First-principles data

dried a-SiO$_{2}$ slab with a free OH coverage of 1.4 nm⁻² and strained Si exposed at the surface, N atom (bonded to 2 C, and to Si of the surface) of intact adsorbed imidazole, areal coverage of 0.69 per square nanometer / PBEsol ΔSCF on r2SCAN+rVV10 geometries (remark: its lab check passed, but had no case like this; one small patch, and a learned potential made the glass; the surface is metastable, as it has a lower form) / core-level N 1s binding energy (from the vacuum level of the adsorbate-free surface, calibrated to one measured line) 407.07 eV